We ran ωB97X-D3(BJ) on gaseous TiCp2Me2 (name: bis(cyclopentadienyl)dimethyltitanium) and found that its shortest Ti-C distance (center to ligand) is 2.140 Å, its longest Ti-C distance (center to ligand) is 2.399 Å, its C-Ti-C angle is 90 degrees, its C-Ti-Cp angle is 106 degrees and its Cp-Ti-Cp angle is 135 degrees. When gaseous TiCpMe3⁻ (doublet, anion of: (cyclopentadienyl)trimethyltitanium) is calculated with ωB97X-D3(BJ), the shortest Ti-C distance (center to ligand) is 2.180 Å, the longest Ti-C distance (center to ligand) is 2.519 Å, the smallest C-Ti-C angle is 95 degrees, the largest C-Ti-C angle is 110 degrees, the smallest C-Ti-Cp angle is 113 degrees and the largest C-Ti-Cp angle is 129 degrees. When gaseous Ti(C5Me5)(OMe)⁺ (doublet, cation of: methoxo(pentamethylcyclopentadienyl)titanium) is calculated with ωB97X-D3(BJ), the shortest Ti-C distance (center to ligand) is 2.246 Å, the longest Ti-C distance (center to ligand) is 2.319 Å, the Ti-O distance is 1.771 Å and the C5Me5-Ti-O angle is 167 degrees. We ran PBE0-D3(BJ) on gaseous TiCp2Br2 and found that its shortest Ti-C distance (centre to ligand) is 2.346 Å, its longest Ti-C distance (centre to ligand) is 2.398 Å, its Ti-Br distance (centre to ligand) is 2.494 Å, its intrinsic atomic orbital charge on the central Ti is 1.14 e and its Bader charge on the central Ti is 1.82 e. When gaseous TiCpH3 (name: (cyclopentadienyl)trihydridotitanium) is calculated with ωB97X-D3(BJ), the shortest Ti-C distance (center to ligand) is 2.322 Å, the longest Ti-C distance (center to ligand) is 2.335 Å, the Ti-H distance (center to ligand) is 1.705 Å, the smallest Cp-Ti-H angle is 109 degrees, the largest Cp-Ti-H angle is 110 degrees and the smallest H-Ti-H angle is 109 degrees. We ran ωB97X-D3(BJ) on gaseous Ti(C5Me5)(OMe)3⁺ (doublet, cation of: trimethoxo(pentamethylcyclopentadienyl)titanium) and found that its shortest Ti-C distance (center to ligand) is 2.447 Å, its longest Ti-C distance (center to ligand) is 2.551 Å, its Ti-O distance (center to ligand) is 1.767 Å, its smallest C5Me5-Ti-O angle is 109 degrees, its largest C5Me5-Ti-O angle is 118 degrees and its smallest O-Ti-O angle is 104 degrees. We ran PBE0-D3(BJ) on gaseous Ti(MeCp)(NH2)3 and found that its shortest Ti-C distance (centre to ligand) is 2.366 Å, its longest Ti-C distance (centre to ligand) is 2.427 Å, its Ti-N distance (centre to ligand) is 1.906 Å, its intrinsic atomic orbital charge on the central Ti is 1.35 e and its Bader charge on the central Ti is 2.09 e. When gaseous TiCpMe3⁺ (doublet, rearranged, cation of: (cyclopentadienyl)trimethyltitanium) is calculated with ωB97X-D3(BJ), the shortest Ti-C distance is 2.047 Å. We ran ωB97X-D3(BJ) on gaseous TiCpCl3⁺ (doublet, cation of: trichloro(cyclopentadienyl)titanium) and found that its shortest Ti-C distance (center to ligand) is 2.420 Å, its longest Ti-C distance (center to ligand) is 2.475 Å, its shortest Ti-Cl distance (center to ligand) is 2.147 Å, its longest Ti-Cl distance (center to ligand) is 2.156 Å, its smallest Cl-Ti-Cl angle is 105 degrees and its largest Cl-Ti-Cl angle is 108 degrees. When gaseous TiCp2Cl2⁻ (doublet, anion of: dichlorobis(cyclopentadienyl)titanium) is calculated with ωB97X-D3(BJ), the shortest Ti-C distance (center to ligand) is 2.376 Å, the longest Ti-C distance (center to ligand) is 2.431 Å, the Ti-Cl distance (center to ligand) is 2.464 Å, the Cl-Ti-Cl angle is 89 degrees, the Cl-Ti-Cp angle is 107 degrees and the Cp-Ti-Cp angle is 132 degrees. We ran PBE0-D3(BJ) on gaseous TiCp(NEt2)3 and found that its shortest Ti-C distance (centre to ligand) is 2.406 Å, its longest Ti-C distance (centre to ligand) is 2.433 Å, its shortest Ti-N distance (centre to ligand) is 1.919 Å, its longest Ti-N distance (centre to ligand) is 1.935 Å, its intrinsic atomic orbital charge on the central Ti is 1.30 e and its Bader charge on the central Ti is 2.04 e. We ran ωB97X-D3(BJ) on gaseous TiCpH2⁻ (triplet, anion of: (cyclopentadienyl)dihydridotitanium) and found that its shortest Ti-C distance (center to ligand) is 2.378 Å, its longest Ti-C distance (center to ligand) is 2.441 Å, its Ti-H distance (center to ligand) is 1.880 Å, its smallest Cp-Ti-H angle is 124 degrees, its largest Cp-Ti-H angle is 126 degrees and its H-Ti-H angle is 110 degrees. When gaseous TiEtCl⁻ (quartet, rearranged, anion of: chloro(ethyl)titanium) is calculated with ωB97X-D3(BJ) (remark: a ground state's spin is unsure), the shortest Ti-C distance is 2.209 Å and the Ti-Cl distance is 2.395 Å. We ran ωB97X-D3(BJ) on gaseous TiCp2Me⁺ (singlet, cation of: bis(cyclopentadienyl)(methyl)titanium) and found that its shortest Ti-C distance (center to ligand) is 2.063 Å, its longest Ti-C distance (center to ligand) is 2.333 Å, its C-Ti-Cp angle is 109 degrees and its Cp-Ti-Cp angle is 140 degrees. We ran ωB97X-D3(BJ) on gaseous TiCp(OH)2⁺ (singlet, cation of: (cyclopentadienyl)dihydroxotitanium) and found that its shortest Ti-C distance (center to ligand) is 2.290 Å, its longest Ti-C distance (center to ligand) is 2.319 Å, its Ti-O distance (center to ligand) is 1.750 Å, its Cp-Ti-O angle is 124 degrees and its O-Ti-O angle is 112 degrees. We ran ωB97X-D3(BJ) on gaseous TiCpF⁺ (doublet, cation of: (cyclopentadienyl)fluorotitanium) and found that its shortest Ti-C distance (center to ligand) is 2.264 Å, its longest Ti-C distance (center to ligand) is 2.325 Å, its Ti-F distance is 1.756 Å and its Cp-Ti-F angle is 178 degrees.